Calculated properties

We ran r2SCAN+rVV10 on TiBF (Cmcm) and found that its cell volume per atom is 10.8 A^3/atom.
We ran r2SCAN on SrGa2As2 (R-3m) and found that its cell volume per atom is 24.4 A^3/atom.
We ran r2SCAN+rVV10 on CsRbAuF (Cmcm) and found that its cell volume per atom is 31.7 A^3/atom.
When YMgAl (F-43m) is calculated with PBEsol, the cell volume per atom is 26.1 A^3/atom.
We ran r2SCAN on K3Lu(AsO4)2 (P-3m1) and found that its cell volume per atom is 15.6 A^3/atom.
We ran r2SCAN+rVV10 on Na2Sc2Sb2O (I4/mmm) and found that its cell volume per atom is 22.2 A^3/atom.
We ran r2SCAN on SrP3 (C2/m) and found that its cell volume per atom is 22.4 A^3/atom.
When lutetium oxysulfide (P-3m1) is calculated with r2SCAN, the cell volume per atom is 15.5 A^3/atom.